DFT results

compound	symmetry	case	functional	remark	result
diamond cubic elemental silicon	Fd-3m, cubic	C$_{\mathrm{Si}}$–C$_{\mathrm{Si}}$ pair, spin state with total moment 1 μB for defect charge -1 and 0 μB for defect charge -2	DD-r2SCAN	the pair isn't bound at some charges	mass-weighted displacement ΔQ between the charge states (-1/-2) 0.88 amu^½ Å; largest displacement of an atom between the charge states (-1/-2) 0.11 Å
wurtzite aluminium nitride	-	C$_{\mathrm{Al}}$ center, spin state with total moment 1 μB for defect charge +2 and 0 μB for defect charge +1	HSE06	-	mass-weighted displacement ΔQ between the charge states (+2/+1) 3.80 amu^½ Å; largest displacement of an atom between the charge states (+2/+1) 0.64 Å
V_O near the interface of nitrided SiO$_{2}$ on Si(001)	-	a-SiO$_{2}$ side, 4.0 Å from interface 1, site with 2 Si nearest neighbors	HSE06	one site in one model; one charge is only metastable; this method missed its lab check; includes rebonding	mass-weighted displacement ΔQ between the charge states (+2/0) 15.0 amu^½ Å
beta-trisilicon tetranitride	P6$_{3}$/m, hexagonal	Ge$_{\mathrm{Si}}$–Hf$_{\mathrm{Si}}$ pair, M$_{tot}$ = 1 μ_B at q = -1, M$_{tot}$ = 0 μ_B at q = -2, metastable state at q = -2	HSE06	one charge is never the lowest (negative U)	mass-weighted displacement ΔQ between the charge states (-1/-2) 2.24 amu^½ Å; largest displacement of an atom between the charge states (-1/-2) 0.22 Å
interstitial O near the interface of Al2O3 on GaN(0001)	-	3.8 Å into the amorphous Al2O3 from interface 1, the Ga face, (0001), of GaN against Al2O3, bonded to 2 Al + 1 O at charge 0, bonded to 3 Al at charge -2	HSE06	one site in one model; this method missed its lab check; includes rebonding	mass-weighted displacement ΔQ between the charge states (0/-2) 8.5 amu^½ Å
interstitial H near the interface of HfO2 on Ge(001)	-	0.2 Å into the amorphous HfO2 from interface 1, the upper (001) face of Ge against HfO2, bonded to 1 O at charge +1, bonded to 1 O at charge -1	HSE06	one site in one model; includes a wider rearrangement of the stack; the H stays a proton, with its electrons on the stack's own atoms; its depth differs with its charge; this method missed its lab check; includes rebonding	mass-weighted displacement ΔQ between the charge states (+1/-1) 32.6 amu^½ Å
zincblende aluminium arsenide	-	v$_{\mathrm{As}}$ center, spin state with total moment 0 μB for defect charge +3 and 1 μB for defect charge +2	DD-r2SCAN	one charge is never the lowest (negative U)	mass-weighted displacement ΔQ between the charge states (+3/+2) 3.48 amu^½ Å; largest displacement of an atom between the charge states (+3/+2) 0.31 Å
V_Ga near the Si$_{3}$N$_{4}$/Al$_{0.25}$Ga$_{0.75}$N interface on the polar faces of Al$_{0.25}$Ga$_{0.75}$N	-	0.7 Å into the Al$_{0.25}$Ga$_{0.75}$N from interface 1, the metal face, (0001), of Al$_{0.25}$Ga$_{0.75}$N against Si$_{3}$N$_{4}$, site bonded to 4 N	HSE06	one site in one model; includes a wider rearrangement of the stack; this method missed its lab check; includes rebonding	mass-weighted displacement ΔQ between the charge states (+1/-1) 12.2 amu^½ Å